Simulation summary

When the band of the Si-O stretch of OH bonded to Si (mixed with the motion of the slab's own bonds; the higher in wavenumber of 2 such; 2 modes per cell) at the reacting site after the step O-HfCl3* + H2O → O-HfCl2(OH)* + HCl (earlier: HfCl4 binds at O-H and loses Cl as HCl) on α-cristobalite SiO2(101) with 4.9 single silanols per nm² (1.6 nm² cell) is calculated with GGA-PBEsol (remark: such values missed their lab check in r2SCAN+rVV10; the product may have lower forms), the harmonic wavenumber (intensity-weighted mean) is 975 cm-1.